{"compound": "o-lithium tetrahydridoborate", "method": "DFT-r2SCAN", "volume [Å³ per atom]": 8.6}
{"compound": "FeCo2InN", "space_group": "P4/mmm", "method": "DFT-r2SCAN", "volume [Å³ per atom]": 11.4}